compound, symmetry, theory, result
SrCa2Pd, Cmcm, DFT (r2SCAN), NN Ca–Pd separation 3.02 Å; NN Sr–Pd separation 3.14 Å
PdSeTe, "Pmn2₁, No. 31", hybrid DFT (HSE06), calculated bandgap energy 0.00 eV
Ba₃O₉Ru₂Tm, "P6₃/mmc, No. 194", DFT (r2SCAN), basal-plane hole effective mass 2.9 m0
Pt₂YZn₅, "Immm, No. 71", DFT (r2SCAN), Bader partial charge averaged over Y sites 1.81 e; Bader partial charge averaged over Pt sites -1.41 e; Bader partial charge averaged over Zn sites 0.20 e